Relaxed structures from a DFT study of interstitial Li at the As core of the Lomer edge dislocation in GaAs (F-43m)

They can include metastable forms and reference structures, such as a clean host or a free molecule. Learned potentials proposed many of the starting structures, and made any amorphous part.

The defect in the dipole's cell (As280Ga280Li, charge -1), relaxed in r2SCAN:
561
Lattice="19.9079 -20.1493 -2.0116 19.9108 20.1493 1.9971 0 0 16.0337" pbc="T T T"
Ga 19.955 -17.997 -0.01
As 22.048 -16.562 -0.011
As 18.097 -16.482 -0.007
Ga 24.434 -12.288 -0.011
Ga 20.451 -12.237 -0.008
Ga 16.547 -12.138 -0.008
Ga 12.63 -11.978 -0.005
As 26.51 -10.895 -0.013
As 22.462 -10.804 -0.009
As 10.614 -10.672 -0.004
As 14.638 -10.677 -0.006
As 18.535 -10.75 -0.008
Ga 8.632 -6.673 -0.003
Ga 12.598 -6.673 -0.005
Ga 16.5 -6.562 -0.006
Ga 20.373 -6.473 -0.009
Ga 24.388 -6.466 -0.01
Ga 28.482 -6.411 -0.017
Ga 32.568 -6.411 -0.018
As 10.614 -5.362 -0.004
As 6.726 -5.223 -0.004
As 14.504 -5.223 -0.005
As 18.357 -5.036 -0.007
As 22.323 -5.025 -0.01
As 26.371 -4.98 -0.012
As 34.678 -4.979 -0.018
As 30.524 -4.905 -0.033
Ga 9.399 -1.238 -0.005
Ga 11.833 -1.239 -0.004
Ga 5.554 -0.821 -0.003
Ga 15.677 -0.821 -0.006
Ga 1.544 -0.738 -0.002
Ga 19.688 -0.738 -0.009
Ga 23.72 -0.695 -0.011
Ga 37.331 -0.693 -0.02
Ga 27.732 -0.617 -0.027
Ga 33.317 -0.616 -0.028
As 19.56 -19.397 1.995
Ga 18.31 -15.076 1.999
Ga 22.261 -15.14 1.994
As 20.342 -13.656 1.997
As 24.347 -13.74 1.993
As 16.48 -13.514 1.998
Ga 18.533 -9.356 1.997
Ga 22.463 -9.36 1.996
Ga 26.502 -9.408 1.992
Ga 10.615 -9.33 2
Ga 14.627 -9.331 1.998
As 8.605 -8.015 2.001
As 12.624 -8.015 1.999
As 16.579 -7.931 1.998
As 20.474 -7.897 1.996
As 24.473 -7.927 1.995
As 28.506 -7.897 1.993
Ga 10.615 -4.029 2
Ga 6.844 -3.862 2.001
Ga 14.387 -3.862 1.999
Ga 18.162 -3.622 1.997
Ga 22.128 -3.595 1.995
Ga 26.197 -3.533 1.995
Ga 34.851 -3.532 1.99
Ga 30.525 -3.447 1.991
As 8.791 -2.512 2
As 12.439 -2.513 2
As 5.12 -2.213 2.002
As 16.11 -2.212 1.998
As 20.047 -2.142 1.996
As 24.052 -2.113 1.997
As 36.997 -2.111 1.988
As 28.189 -1.989 1.993
As 32.857 -1.988 1.993
Li 30.522 -0.457 1.995
Ga 8.185 1.909 2.001
Ga 13.047 1.909 1.999
Ga 4.058 2.101 2.003
Ga 17.174 2.101 1.997
Ga 21.186 2.151 1.998
Ga 25.091 2.23 1.995
Ga 35.961 2.231 1.991
Ga 28.781 2.696 1.997
Ga 32.268 2.695 1.988
As 10.616 3.103 2
As 6.243 3.467 2.001
As 14.989 3.467 1.998
As 19.092 3.586 1.999
As 23.043 3.666 1.995
As 26.755 3.94 1.995
As 34.295 3.939 1.991
As 30.525 4.28 1.993
Ga 8.601 7.712 2
Ga 12.633 7.712 1.999
Ga 16.708 7.861 1.999
Ga 20.69 7.913 1.996
Ga 24.592 8.012 1.996
Ga 28.51 8.172 1.994
As 10.616 9.233 1.999
As 14.631 9.254 1.999
As 18.678 9.345 1.997
As 22.605 9.4 1.996
As 26.502 9.472 1.994
Ga 24.641 13.588 1.994
Ga 16.753 13.684 1.998
Ga 20.768 13.677 1.996
As 18.817 15.125 1.997
As 22.783 15.114 1.995
Ga 19.953 -17.997 4.001
As 22.047 -16.563 3.998
As 18.094 -16.485 4.004
Ga 24.433 -12.288 3.998
Ga 20.451 -12.237 4.002
Ga 16.548 -12.137 4.002
Ga 12.63 -11.977 4.005
As 26.51 -10.895 3.997
As 22.462 -10.804 4
As 10.614 -10.672 4.005
As 14.638 -10.677 4.003
As 18.535 -10.75 4.001
Ga 8.632 -6.673 4.005
Ga 12.598 -6.673 4.003
Ga 16.5 -6.562 4.002
Ga 20.373 -6.472 4
Ga 24.389 -6.466 3.998
Ga 28.482 -6.41 4.003
Ga 32.567 -6.41 4.002
As 10.614 -5.362 4.004
As 6.726 -5.223 4.005
As 14.504 -5.223 4.003
As 18.357 -5.036 4.001
As 22.324 -5.025 3.999
As 26.371 -4.979 4.004
As 34.678 -4.979 3.997
As 30.525 -4.904 4.017
Ga 9.399 -1.238 4.004
Ga 11.833 -1.238 4.004
Ga 5.554 -0.821 4.006
Ga 15.677 -0.82 4.002
Ga 1.544 -0.738 4.008
Ga 19.688 -0.738 4.001
Ga 23.72 -0.695 4.006
Ga 37.332 -0.693 3.996
Ga 27.731 -0.617 4.015
Ga 33.318 -0.616 4.014
As 7.751 0.529 4.005
As 13.48 0.529 4.003
As 3.681 0.698 4.007
As 17.55 0.698 4.001
As 21.58 0.751 4.002
As 25.583 0.857 4.002
As 35.469 0.858 3.998
As 29.266 1.34 3.999
As 31.783 1.34 3.992
Ga 10.617 4.629 4.004
Ga 6.405 4.909 4.005
Ga 14.828 4.909 4.003
Ga 18.88 5.009 4.003
Ga 22.831 5.073 4.002
Ga 26.674 5.31 4.003
Ga 34.376 5.309 3.997
Ga 30.525 5.578 3.999
As 8.583 6.208 4.005
As 12.649 6.208 4.003
As 16.793 6.408 4.003
As 20.798 6.493 4.001
As 24.659 6.637 4.001
As 28.515 6.837 3.999
As 32.536 6.838 3.998
Ga 10.617 10.736 4.004
Ga 14.639 10.742 4.004
Ga 18.678 10.789 4.001
Ga 22.607 10.794 4
Ga 26.513 10.818 3.999
As 16.668 12.222 4.002
As 24.562 12.219 3.999
As 12.635 12.252 4.004
As 20.666 12.253 4.001
Ga 22.98 16.527 4
Ga 19.013 16.556 4.002
As 21.094 18.007 4
As 19.554 -19.399 6.003
Ga 18.308 -15.078 6.009
Ga 22.26 -15.14 6.003
As 20.341 -13.657 6.006
As 24.347 -13.74 6.002
As 16.478 -13.516 6.005
Ga 18.533 -9.356 6.005
Ga 22.464 -9.359 6.004
Ga 26.502 -9.409 6.004
Ga 10.615 -9.33 6.009
Ga 14.627 -9.331 6.007
As 8.605 -8.015 6.01
As 12.624 -8.015 6.008
As 16.579 -7.931 6.007
As 20.474 -7.897 6.005
As 24.473 -7.927 6.003
As 28.503 -7.898 6.007
Ga 10.615 -4.029 6.008
Ga 6.843 -3.861 6.009
Ga 14.388 -3.862 6.007
Ga 18.163 -3.622 6.005
Ga 22.133 -3.593 6.004
Ga 26.228 -3.517 6.007
Ga 34.822 -3.516 6
Ga 30.525 -3.374 6.002
As 8.791 -2.512 6.008
As 12.439 -2.513 6.008
As 5.119 -2.213 6.01
As 16.111 -2.213 6.006
As 20.049 -2.144 6.005
As 24.06 -2.116 6.007
As 36.99 -2.115 5.997
As 28.217 -2.011 6.001
As 32.831 -2.011 5.999
Ga 8.184 1.909 6.01
Ga 13.047 1.909 6.007
Ga 4.057 2.101 6.012
Ga 17.175 2.101 6.005
Ga 21.187 2.151 6.008
Ga 25.093 2.224 6.013
Ga 35.958 2.224 6.009
Ga 28.783 2.678 6.027
Ga 32.266 2.679 6.021
As 10.616 3.103 6.008
As 6.243 3.467 6.01
As 14.989 3.467 6.007
As 19.093 3.586 6.008
As 23.046 3.664 6.007
As 26.76 3.932 6.004
As 34.29 3.931 5.998
As 30.524 4.267 5.997
Ga 8.601 7.712 6.009
Ga 12.633 7.712 6.008
Ga 16.708 7.861 6.008
Ga 20.69 7.912 6.006
Ga 24.592 8.012 6.006
Ga 28.51 8.172 6.004
As 10.616 9.233 6.009
As 14.631 9.254 6.009
As 18.678 9.345 6.006
As 22.605 9.401 6.005
As 26.502 9.473 6.004
Ga 24.641 13.588 6.003
Ga 16.753 13.684 6.006
Ga 20.768 13.677 6.005
As 18.817 15.125 6.006
As 22.783 15.114 6.004
Ga 19.95 -17.999 8.007
As 22.045 -16.564 8.006
As 18.086 -16.492 8.01
Ga 24.433 -12.289 8.007
Ga 20.451 -12.236 8.009
Ga 16.546 -12.138 8.009
Ga 12.629 -11.981 8.012
As 26.509 -10.896 8.007
As 18.534 -10.75 8.009
As 22.462 -10.803 8.008
As 10.614 -10.673 8.013
As 14.636 -10.679 8.011
Ga 8.632 -6.673 8.013
Ga 12.598 -6.672 8.011
Ga 16.5 -6.561 8.011
Ga 20.373 -6.472 8.008
Ga 24.389 -6.466 8.007
Ga 28.482 -6.394 8.006
Ga 32.568 -6.394 8.005
As 10.614 -5.361 8.012
As 6.726 -5.222 8.013
As 14.504 -5.223 8.011
As 18.358 -5.035 8.01
As 22.324 -5.025 8.008
As 26.367 -4.978 8.009
As 34.682 -4.978 8.002
As 30.525 -4.876 8.006
Ga 9.398 -1.238 8.012
Ga 11.833 -1.238 8.012
Ga 5.552 -0.821 8.014
Ga 15.678 -0.821 8.01
Ga 1.54 -0.738 8.016
Ga 19.692 -0.738 8.009
Ga 23.729 -0.695 8.011
Ga 37.321 -0.694 8.002
Ga 27.789 -0.628 8.009
Ga 33.26 -0.628 8.007
As 7.75 0.528 8.013
As 13.481 0.529 8.011
As 3.678 0.697 8.016
As 17.553 0.697 8.009
As 21.585 0.749 8.01
As 25.608 0.837 8.008
As 35.443 0.838 8.004
As 29.279 1.329 8.014
As 31.769 1.328 8.007
Ga 10.616 4.629 8.013
Ga 6.404 4.909 8.014
Ga 14.829 4.909 8.011
Ga 18.881 5.009 8.012
Ga 22.832 5.071 8.012
Ga 26.675 5.306 8.009
Ga 34.375 5.305 8.004
Ga 30.525 5.57 8.006
As 8.583 6.208 8.013
As 12.65 6.208 8.012
As 16.794 6.408 8.012
As 20.799 6.493 8.01
As 24.661 6.634 8.009
As 28.516 6.834 8.006
As 32.534 6.834 8.004
Ga 10.617 10.738 8.014
Ga 14.64 10.74 8.015
Ga 18.677 10.791 8.009
Ga 22.607 10.794 8.009
Ga 26.513 10.818 8.008
As 16.668 12.223 8.01
As 24.562 12.219 8.008
As 12.638 12.25 8.018
As 20.666 12.253 8.009
Ga 22.979 16.527 8.008
Ga 19.008 16.557 8.01
As 21.092 18.006 8.009
As 19.554 -19.399 10.011
Ga 18.308 -15.078 10.01
Ga 22.259 -15.141 10.01
As 20.341 -13.657 10.012
As 24.346 -13.742 10.01
As 16.478 -13.516 10.013
Ga 18.534 -9.356 10.013
Ga 22.464 -9.359 10.012
Ga 26.503 -9.405 10.009
Ga 10.615 -9.33 10.016
Ga 14.627 -9.331 10.014
As 8.605 -8.015 10.017
As 12.624 -8.015 10.015
As 16.579 -7.931 10.014
As 20.474 -7.897 10.013
As 24.472 -7.927 10.012
As 28.507 -7.89 10.009
Ga 10.615 -4.029 10.017
Ga 6.843 -3.861 10.018
Ga 14.388 -3.862 10.016
Ga 18.163 -3.622 10.014
Ga 22.135 -3.592 10.012
Ga 26.231 -3.518 10.013
Ga 34.818 -3.518 10.006
Ga 30.525 -3.376 10.009
As 8.791 -2.512 10.016
As 12.44 -2.513 10.017
As 5.119 -2.213 10.018
As 16.111 -2.213 10.015
As 20.05 -2.144 10.013
As 24.062 -2.117 10.014
As 36.987 -2.116 10.005
As 28.222 -2.016 10.01
As 32.826 -2.015 10.009
Ga 8.184 1.909 10.018
Ga 13.048 1.909 10.015
Ga 4.055 2.1 10.02
Ga 17.177 2.1 10.013
Ga 21.19 2.15 10.014
Ga 25.107 2.216 10.012
Ga 35.944 2.216 10.007
Ga 28.787 2.675 10.013
Ga 32.262 2.674 10.006
As 10.616 3.102 10.017
As 6.241 3.466 10.018
As 14.99 3.466 10.015
As 19.095 3.585 10.015
As 23.054 3.656 10.012
As 26.765 3.931 10.012
As 34.285 3.93 10.007
As 30.525 4.269 10.01
Ga 8.601 7.712 10.018
Ga 12.632 7.712 10.017
Ga 16.708 7.86 10.017
Ga 20.689 7.914 10.013
Ga 24.593 8.011 10.013
Ga 28.511 8.169 10.011
As 10.616 9.233 10.018
As 14.632 9.252 10.019
As 18.678 9.346 10.013
As 22.606 9.4 10.013
As 26.503 9.471 10.011
Ga 24.641 13.589 10.011
Ga 16.753 13.684 10.015
Ga 20.767 13.678 10.014
As 18.817 15.125 10.014
As 22.783 15.114 10.012
Ga 19.953 -17.997 12.014
As 22.047 -16.563 12.014
As 18.094 -16.485 12.015
Ga 24.433 -12.289 12.013
Ga 20.451 -12.237 12.016
Ga 16.547 -12.137 12.016
Ga 12.63 -11.977 12.018
As 26.509 -10.897 12.011
As 22.462 -10.804 12.016
As 10.614 -10.672 12.021
As 14.638 -10.677 12.018
As 18.535 -10.75 12.017
Ga 8.632 -6.673 12.022
Ga 12.598 -6.673 12.02
Ga 16.5 -6.562 12.019
Ga 20.373 -6.472 12.017
Ga 24.389 -6.466 12.015
Ga 28.482 -6.394 12.014
Ga 32.568 -6.394 12.012
As 10.614 -5.362 12.021
As 6.726 -5.223 12.022
As 14.504 -5.223 12.02
As 18.357 -5.036 12.018
As 22.324 -5.025 12.016
As 26.367 -4.978 12.017
As 34.682 -4.978 12.01
As 30.525 -4.876 12.012
Ga 9.398 -1.238 12.021
Ga 11.833 -1.238 12.021
Ga 5.552 -0.821 12.023
Ga 15.678 -0.821 12.019
Ga 1.54 -0.738 12.024
Ga 19.691 -0.738 12.017
Ga 23.729 -0.695 12.017
Ga 37.321 -0.694 12.008
Ga 27.789 -0.629 12.012
Ga 33.26 -0.628 12.011
As 7.75 0.529 12.022
As 13.481 0.529 12.02
As 3.678 0.697 12.024
As 17.553 0.697 12.017
As 21.585 0.749 12.018
As 25.608 0.837 12.015
As 35.443 0.838 12.011
As 29.279 1.328 12.011
As 31.77 1.328 12.005
Ga 10.616 4.628 12.021
Ga 6.404 4.908 12.022
Ga 14.829 4.908 12.019
Ga 18.882 5.008 12.019
Ga 22.832 5.071 12.013
Ga 26.675 5.306 12.015
Ga 34.374 5.305 12.01
Ga 30.525 5.57 12.014
As 8.583 6.207 12.021
As 12.649 6.207 12.02
As 16.795 6.406 12.02
As 20.799 6.493 12.015
As 24.661 6.634 12.017
As 28.516 6.834 12.016
As 32.534 6.834 12.014
Ga 10.617 10.741 12.021
Ga 14.638 10.744 12.021
Ga 18.677 10.79 12.018
Ga 22.607 10.794 12.016
Ga 26.513 10.818 12.015
As 16.668 12.223 12.019
As 24.562 12.219 12.015
As 12.634 12.259 12.021
As 20.666 12.253 12.017
Ga 22.978 16.528 12.017
Ga 19.007 16.558 12.019
As 21.091 18.006 12.017
As 19.56 -19.398 14.019
Ga 18.31 -15.076 14.02
Ga 22.261 -15.14 14.018
As 20.342 -13.656 14.021
As 24.347 -13.74 14.018
As 16.48 -13.513 14.021
Ga 18.533 -9.356 14.021
Ga 22.463 -9.359 14.021
Ga 26.502 -9.409 14.014
Ga 10.615 -9.33 14.025
Ga 14.627 -9.331 14.023
As 8.605 -8.015 14.026
As 12.624 -8.015 14.024
As 16.579 -7.931 14.023
As 20.474 -7.897 14.021
As 24.473 -7.927 14.02
As 28.503 -7.898 14.012
Ga 10.615 -4.029 14.025
Ga 6.843 -3.862 14.026
Ga 14.388 -3.862 14.024
Ga 18.162 -3.622 14.022
Ga 22.133 -3.593 14.02
Ga 26.228 -3.517 14.019
Ga 34.821 -3.516 14.013
Ga 30.526 -3.374 14.016
As 8.791 -2.512 14.025
As 12.44 -2.513 14.025
As 5.119 -2.213 14.027
As 16.111 -2.213 14.023
As 20.049 -2.144 14.021
As 24.06 -2.116 14.022
As 36.989 -2.115 14.012
As 28.217 -2.011 14.02
As 32.832 -2.01 14.019
Ga 8.184 1.909 14.026
Ga 13.048 1.909 14.024
Ga 4.057 2.101 14.028
Ga 17.175 2.101 14.021
Ga 21.187 2.151 14.021
Ga 25.093 2.224 14.01
Ga 35.958 2.224 14.006
Ga 28.783 2.679 13.998
Ga 32.266 2.679 13.991
As 10.616 3.102 14.025
As 6.243 3.467 14.026
As 14.989 3.466 14.023
As 19.094 3.585 14.024
As 23.046 3.664 14.018
As 26.76 3.932 14.021
As 34.29 3.932 14.016
As 30.524 4.267 14.022
Ga 8.601 7.712 14.024
Ga 12.632 7.712 14.024
Ga 16.708 7.86 14.023
Ga 20.69 7.913 14.02
Ga 24.592 8.012 14.02
Ga 28.51 8.172 14.017
As 10.616 9.233 14.023
As 14.632 9.252 14.023
As 18.678 9.345 14.022
As 22.605 9.401 14.02
As 26.502 9.473 14.019
Ga 24.641 13.588 14.019
Ga 16.753 13.684 14.023
Ga 20.767 13.678 14.022
As 18.817 15.125 14.022
As 22.783 15.114 14.02
As 7.751 0.529 16.03
As 13.48 0.529 16.028
As 3.681 0.698 16.032
As 17.55 0.698 16.026
As 21.58 0.751 16.027
As 25.583 0.857 16.021
As 35.469 0.858 16.017
As 29.266 1.341 16.027
As 31.782 1.339 16.02
Ga 10.616 4.629 16.029
Ga 6.405 4.909 16.03
Ga 14.828 4.909 16.027
Ga 18.88 5.009 16.027
Ga 22.831 5.073 16.023
Ga 26.674 5.31 16.022
Ga 34.376 5.309 16.017
Ga 30.525 5.578 16.021
As 8.583 6.208 16.029
As 12.649 6.208 16.028
As 16.793 6.408 16.028
As 20.798 6.493 16.025
As 24.659 6.636 16.024
As 28.514 6.838 16.022
As 32.536 6.837 16.02
Ga 10.617 10.737 16.027
Ga 14.64 10.74 16.026
Ga 18.677 10.79 16.026
Ga 22.607 10.794 16.025
Ga 26.513 10.818 16.024
As 16.668 12.223 16.027
As 24.562 12.219 16.024
As 12.638 12.251 16.023
As 20.666 12.253 16.026
Ga 22.979 16.527 16.025
Ga 19.008 16.557 16.027
As 21.092 18.006 16.026
